Calculations on CNSbZr₃ [#164] with r²SCAN yield an EFG Vzz (N) of -0.39 ×10²¹ V/m², a N-site field-gradient asymmetry parameter of 0.00, a N NQCC (absolute value) of 0.193 MHz and a highest-frequency N NQR line of 0.145 MHz.
With r²SCAN, we obtain for Co₂LaZn₅ [#71] an EFG Vzz (La) of 9.54 ×10²¹ V/m², a La-site field-gradient asymmetry parameter of 0.52, a La NQCC (absolute value) of 47.5 MHz, a highest-frequency La NQR line of 9.89 MHz, an EFG Vzz (Co) of 2.43 ×10²¹ V/m² and a Co-site field-gradient asymmetry parameter of 0.57.
Calculations on Na₆Te₄Zn [#186] with r2SCAN+rVV10 yield an EFG Vzz (Zn) of 0.11 ×10²¹ V/m², a Zn-site field-gradient asymmetry parameter of 0.00, a Zn NQCC (absolute value) of 0.323 MHz and a highest-frequency Zn NQR line of 0.097 MHz.
With r²SCAN, we obtain for YScO2S [P4mm] an EFG Vzz (O) of 0.84 ×10²¹ V/m², an O-site field-gradient asymmetry parameter of 0.46, an O NQCC (absolute value) of 0.522 MHz, a highest-frequency O NQR line of 0.151 MHz, an EFG Vzz (S) of -0.64 ×10²¹ V/m² and a S-site field-gradient asymmetry parameter of 0.00.
With r²SCAN, we obtain for Fe2NiPdN [P4/mmm] an EFG Vzz (N) of 0.66 ×10²¹ V/m², a N-site field-gradient asymmetry parameter of 0.00, a N NQCC (absolute value) of 0.326 MHz and a highest-frequency N NQR line of 0.244 MHz.
Calculations on CsLiPaSe₃ [#63] with r2SCAN+rVV10 yield an EFG Vzz (Cs) of 5.82 ×10²¹ V/m², a Cs-site field-gradient asymmetry parameter of 0.09, a Cs NQCC (absolute value) of 0.482 MHz, a highest-frequency Cs NQR line of 0.103 MHz, an EFG Vzz (Li) of 0.049 ×10²¹ V/m² and a Li-site field-gradient asymmetry parameter of 0.95.
With r2SCAN+U, we obtain for As₂FeK₃O₆ [#164] an EFG Vzz (Fe) of 0.67 ×10²¹ V/m², a Fe-site field-gradient asymmetry parameter of 0.06, an EFG Vzz (As) of -22.5 ×10²¹ V/m², an As-site field-gradient asymmetry parameter of 0.01, an As NQCC (absolute value) of 169 MHz and a highest-frequency As NQR line of 84.6 MHz.
With r²SCAN, we obtain for BaF₁₂K₂Zn₃ [#166] an EFG Vzz (K) of -0.89 ×10²¹ V/m², a K-site field-gradient asymmetry parameter of 0.00, a K NQCC (absolute value) of 1.30 MHz, a highest-frequency K NQR line of 0.652 MHz, an EFG Vzz (Ba) of 6.19 ×10²¹ V/m² and a Ba-site field-gradient asymmetry parameter of 0.00.
Calculations on Ag₂AsBaGe [#107] with r²SCAN yield an EFG Vzz (Ge) of 6.91 ×10²¹ V/m², a Ge-site field-gradient asymmetry parameter of 0.00, a Ge NQCC (absolute value) of 32.8 MHz, a highest-frequency Ge NQR line of 5.46 MHz, an EFG Vzz (As) of 14.8 ×10²¹ V/m² and an As-site field-gradient asymmetry parameter of 0.00.
With r²SCAN, we obtain for HfV₁₄W [#65] an EFG Vzz (Hf) of 11.9 ×10²¹ V/m², a Hf-site field-gradient asymmetry parameter of 0.41, a Hf NQCC (absolute value) of 969 MHz, a highest-frequency Hf NQR line of 204 MHz, an EFG Vzz (W) of -7.08 ×10²¹ V/m² and a W-site field-gradient asymmetry parameter of 0.20.
With r2SCAN+rVV10, we obtain for C₁₂H₁₈BrN₄O₃Re [#2] an EFG Vzz (Re) of -4.61 ×10²¹ V/m², a Re-site field-gradient asymmetry parameter of 0.87, a Re NQCC (absolute value) of 216 MHz, a highest-frequency Re NQR line of 58.4 MHz, an EFG Vzz (Br) of 4.87 ×10²¹ V/m² and a Br-site field-gradient asymmetry parameter of 0.73.
With r²SCAN, we obtain for CaGa₃Pd₄Sr₂ [#115] an EFG Vzz (Sr) of -1.90 ×10²¹ V/m², a Sr-site field-gradient asymmetry parameter of 0.88, a Sr NQCC (absolute value) of 14.0 MHz, a highest-frequency Sr NQR line of 2.18 MHz, an EFG Vzz (Ca) of 3.08 ×10²¹ V/m² and a Ca-site field-gradient asymmetry parameter of 0.00.
Calculations on Ti3P-type Nb3Si [P42/n] with r²SCAN yield an EFG Vzz (Si) of 1.85 ×10²¹ V/m² and a Si-site field-gradient asymmetry parameter of 0.13.
With r²SCAN, we obtain for TiFeRuGa [I-4m2] an EFG Vzz (Ru) of 0.68 ×10²¹ V/m², a Ru-site field-gradient asymmetry parameter of 0.00, a Ru NQCC (absolute value) of 7.53 MHz, a highest-frequency Ru NQR line of 2.26 MHz, an EFG Vzz (Ga) of -0.08 ×10²¹ V/m² and a Ga-site field-gradient asymmetry parameter of 0.12.
Calculations on Bi₂F₆O₂ [#14] with r²SCAN yield an EFG Vzz (Bi) of -21.9 ×10²¹ V/m², a Bi-site field-gradient asymmetry parameter of 0.21, a Bi NQCC (absolute value) of 224 MHz, a highest-frequency Bi NQR line of 37.2 MHz, an EFG Vzz (O) of 14.1 ×10²¹ V/m² and an O-site field-gradient asymmetry parameter of 0.03.
Calculations on Hg₅TeTl₂ [#8] with r²SCAN yield an EFG Vzz (Te) of -13.4 ×10²¹ V/m² and a Te-site field-gradient asymmetry parameter of 0.30.
With r²SCAN, we obtain for Ga₆GeIn₁₂ [#148] an EFG Vzz (Ga) of -3.49 ×10²¹ V/m², a Ga-site field-gradient asymmetry parameter of 0.78, a Ga NQCC (absolute value) of 14.4 MHz, a highest-frequency Ga NQR line of 7.90 MHz, an EFG Vzz (Ge) of 5.94 ×10²¹ V/m² and a Ge-site field-gradient asymmetry parameter of 0.00.
With r2SCAN+rVV10, we obtain for As₂Ba₂Ni [#12] an EFG Vzz (Ni) of 2.02 ×10²¹ V/m², a Ni-site field-gradient asymmetry parameter of 0.09, a Ni NQCC (absolute value) of 7.90 MHz and a highest-frequency Ni NQR line of 3.95 MHz.
With r²SCAN, we obtain for LaCuS2 [P21/c] an EFG Vzz (La) of -8.66 ×10²¹ V/m², a La-site field-gradient asymmetry parameter of 0.10, a La NQCC (absolute value) of 43.1 MHz, a highest-frequency La NQR line of 9.23 MHz, an EFG Vzz (Cu) of 2.29 ×10²¹ V/m² and a Cu-site field-gradient asymmetry parameter of 0.22.
Calculations on Ba₃Ga₂Ge₄In₂ [#164] with r²SCAN yield an EFG Vzz (In) of 6.12 ×10²¹ V/m², an In-site field-gradient asymmetry parameter of 0.00, an In NQCC (absolute value) of 114 MHz, a highest-frequency In NQR line of 19.0 MHz, an EFG Vzz (Ga) of -0.93 ×10²¹ V/m² and a Ga-site field-gradient asymmetry parameter of 0.00.
Calculations on Mn₂O₆Pd [#12] with r2SCAN+U+rVV10 yield an EFG Vzz (Mn) of 2.25 ×10²¹ V/m², a Mn-site field-gradient asymmetry parameter of 0.17, a Mn NQCC (absolute value) of 17.9 MHz and a highest-frequency Mn NQR line of 5.35 MHz.
With r²SCAN, we obtain for ScZr2TiO [P4/mmm] an EFG Vzz (Sc) of -1.35 ×10²¹ V/m², a Sc-site field-gradient asymmetry parameter of 0.00, a Sc NQCC (absolute value) of 7.18 MHz, a highest-frequency Sc NQR line of 1.54 MHz, an EFG Vzz (Zr) of 2.24 ×10²¹ V/m² and a Zr-site field-gradient asymmetry parameter of 0.34.
Calculations on La₂Mg₂Ni₁₅ [#166] with r²SCAN yield an EFG Vzz (La) of 11.6 ×10²¹ V/m², a La-site field-gradient asymmetry parameter of 0.00, a La NQCC (absolute value) of 57.9 MHz, a highest-frequency La NQR line of 12.4 MHz, an EFG Vzz (Mg) of 2.21 ×10²¹ V/m² and a Mg-site field-gradient asymmetry parameter of 0.00.
Calculations on Hg3AsS4Cl [P63mc] with r²SCAN yield an EFG Vzz (As) of -17.1 ×10²¹ V/m², an As-site field-gradient asymmetry parameter of 0.00, an As NQCC (absolute value) of 129 MHz, a highest-frequency As NQR line of 64.4 MHz, an EFG Vzz (Cl) of 0.71 ×10²¹ V/m² and a Cl-site field-gradient asymmetry parameter of 0.00.
With r²SCAN, we obtain for B₄NbY [#191] an EFG Vzz (Y) of -0.87 ×10²¹ V/m², an Y-site field-gradient asymmetry parameter of 0.00, an EFG Vzz (Nb) of 1.91 ×10²¹ V/m², a Nb-site field-gradient asymmetry parameter of 0.00, a Nb NQCC (absolute value) of 14.8 MHz and a highest-frequency Nb NQR line of 2.46 MHz.
With r²SCAN, we obtain for F₅LiTi [#15] an EFG Vzz (Li) of -0.11 ×10²¹ V/m², a Li-site field-gradient asymmetry parameter of 0.38, a Li NQCC (absolute value) of 0.106 MHz, a highest-frequency Li NQR line of 0.054 MHz, an EFG Vzz (Ti) of 8.25 ×10²¹ V/m² and a Ti-site field-gradient asymmetry parameter of 0.08.
Calculations on Br₂₀GeRb₈Zr₆ [#225] with r2SCAN+rVV10 yield an EFG Vzz (Rb) of -6.64 ×10²¹ V/m², a Rb-site field-gradient asymmetry parameter of 0.00, a Rb NQCC (absolute value) of 21.4 MHz, a highest-frequency Rb NQR line of 10.7 MHz, an EFG Vzz (Zr) of -7.57 ×10²¹ V/m² and a Zr-site field-gradient asymmetry parameter of 0.00.
With r²SCAN, we obtain for SrNiNpS3 [Cmcm] an EFG Vzz (Sr) of 3.31 ×10²¹ V/m², a Sr-site field-gradient asymmetry parameter of 0.25, a Sr NQCC (absolute value) of 24.4 MHz, a highest-frequency Sr NQR line of 4.05 MHz, an EFG Vzz (Ni) of -2.38 ×10²¹ V/m² and a Ni-site field-gradient asymmetry parameter of 0.12.
Calculations on La2CuZnAl6 [P4mm] with r²SCAN yield an EFG Vzz (Cu) of 0.56 ×10²¹ V/m², a Cu-site field-gradient asymmetry parameter of 0.00, a Cu NQCC (absolute value) of 2.98 MHz, a highest-frequency Cu NQR line of 1.49 MHz, an EFG Vzz (Zn) of 0.17 ×10²¹ V/m² and a Zn-site field-gradient asymmetry parameter of 0.00.
Calculations on Ca3Rh2Zn3 [Pnma] with r²SCAN yield an EFG Vzz (Rh) of -2.85 ×10²¹ V/m² and a Rh-site field-gradient asymmetry parameter of 0.96.
Calculations on C₁₂H₉MnO₃S [#11] with r2SCAN+rVV10 yield an EFG Vzz (Mn) of 8.22 ×10²¹ V/m², a Mn-site field-gradient asymmetry parameter of 0.68, a Mn NQCC (absolute value) of 65.6 MHz, a highest-frequency Mn NQR line of 18.3 MHz, an EFG Vzz (S) of 14.8 ×10²¹ V/m² and a S-site field-gradient asymmetry parameter of 0.10.
With r2SCAN+rVV10, we obtain for CsKRbSb [#164] an EFG Vzz (Cs) of -4.25 ×10²¹ V/m², a Cs-site field-gradient asymmetry parameter of 0.00, a Cs NQCC (absolute value) of 0.352 MHz, a highest-frequency Cs NQR line of 0.075 MHz, an EFG Vzz (Rb) of -2.29 ×10²¹ V/m² and a Rb-site field-gradient asymmetry parameter of 0.00.